Q: What does r2SCAN0 give for a neutral Zn interstitial (Zn(i)) in tetragonal CZTS in P-42c (32-atom cell)?
A: The theoretical widest gap near the Fermi level is 1.498 eV and the theoretical gap between filled and empty levels is 1.498 eV.

Q: What does r2SCAN meta-GGA give for tetragonal KNaLa2Sn4O12 in I4/mmm?
A: The density is 6.271 g/cm³, the mean distance to the nearest neighbour is 2.179 Å, the lattice constant a is 5.714 Å, the lattice constant c is 16.33 Å, the mean distance from K to its 12 nearest neighbours is 2.989 Å and the mean distance from Na to its 12 nearest neighbours is 2.983 Å.

Task: estimate the HSE06 hybrid DFT result for a neutral Ca vacancy defect (Vac(Ca)) in rhombohedral CaCrF6 in R-3 (32-atom cell, from the pure elements) (remark: doubtful: it includes the strain energy of another functional's geometry).
Answer: formation energy 13.6 eV

Q: What does r2SCAN+D3(BJ) give for a neutral Mg-on-Ti antisite in SrMg2Ti2O7 in Imm2 (24-atom cell, from the pure elements) (remark: doubtful: it includes the strain energy of another functional's geometry)?
A: The formation energy is 6.4 eV.

Q: What does SG4 give for tetragonal IrCu3 in P4/nmm?
A: The theoretical band gap is 0.0 eV.

Task: estimate the r2SCAN meta-GGA result for the (110) surface plane of tetragonal Ta5Mo3 in P4/mmm (11.4 Å film).
Answer: mean distance to the nearest neighbour 2.716 Å, distance between the film's outermost nuclei 9.071 Å and shortest distance between two atoms 2.658 Å

Task: estimate the HSE06 hybrid DFT result for a neutral Cl vacancy defect (Vac(Cl)) in tetragonal ReOCl4 in I4 (30-atom cell).
Answer: theoretical widest gap near the Fermi level 1.539 eV, theoretical gap between filled and empty levels 1.539 eV, net spin moment of the cell 6 μB and largest spin moment on one atom 0.752 μB

Q: What does HSE06 hybrid DFT give for the (100) surface plane of tetragonal SrInAlTe4 in P4/nbm (4.1 Å film)?
A: The theoretical band gap is 2.5 eV.

Q: What does PBEsol+DMFT give for tetragonal LaRuIrB2 in I-4m2?
A: The largest lasting moment of a d shell in the paramagnet is 0.034 μB, the largest instantaneous moment of a d shell is 1.480 μB and the mass enhancement of the quasiparticles is 1.029.

Task: estimate the PBEsol+SOC result for Tl2MnBr4Cl2 in I4/mmm.
Answer: largest spin moment on one atom 2.859 μB and largest orbital moment on one atom, in size 0.061 μB

Q: What does r2SCAN meta-GGA give for the (100) surface plane of tetragonal W4Mn in I4/m (3.4 Å film)?
A: The work function is 4.0 eV.

Q: What does HSE06 hybrid DFT give for hexagonal SrAuAs in P-6m2?
A: The theoretical band gap is 0.0 eV.